Computed values

1. R-3c InF3(01-12) on R-3 CaSnF6(01-12): r2SCAN+rVV10 with HSE06 band edges VBM of InF$_3$ relative to CaSnF$_6$ 0.402 eV, CBM of InF$_3$ relative to CaSnF$_6$ -1.13 eV